Simulation summary

formula & system & method & remark & ⁷⁵As nuclear quadrupole coupling constant [MHz] & Voronoi spin population of the atom [electrons] \\
\hline
zinc-blende GaAs & zinc-vacancy pair (Zn$_\text{Ga}$–V$_\text{As}$), charge -1, spin 1/2, about Cs symmetry, nucleus: As with 4 Ga at 2.44 to 2.49 Å, 2.49 Å from the atom with the most spin, mean of 2 alike & PBEsol on HSE06 geometries & this charge is never the stable one & 27.7 & 0.055 \\